Simulation summary

compound	space group	case	functional	electron band mass [m₀]
rhombohedral HgPb3Se2Te2	R-3m, no. 166	-	r2SCAN	0.18
orthorhombic BeCdHgS3	Imm2, no. 44	-	r2SCAN	0.18
monoclinic C5FeO5	C2/c, no. 15	under 3 GPa	TASK	3.73
orthorhombic C4H6N2S2Sn	Pmmn, no. 59	under 4 GPa	r2SCAN+D3(BJ)	0.83